Simulation summary

| formula | system | functional | remark | ¹¹⁵In quadrupolar coupling constant C_Q [MHz] |
|---|---|---|---|---|
| a-InGaZnO4 at a low density of 4.75 g/cm³ | In atom (bonded to 4 O at 2.03 to 2.09 Å), pristine, quenched model 4 | r2SCAN with semicore states | such values missed their lab check, which had only other elements; a learned potential made the glass | 188 |